DFT results

## Al6Co3NiW6 (space group P-6, no. 174)
SOGGA results
remark: doubtful: it includes the strain energy of another functional's geometry
mixing energy relative to W3Co2Al3 and W3Ni2Al3 in the P-62m structure: 0.157 meV atom⁻¹

## Al6CoNi3W6 (space group P-6, no. 174)
SevenNet-0 (machine-learned potential) results
remark: doubtful: the cell and its end members may not have kept one structure
mixing energy relative to W3Co2Al3 and W3Ni2Al3 in the P-62m structure: 2.993 meV atom⁻¹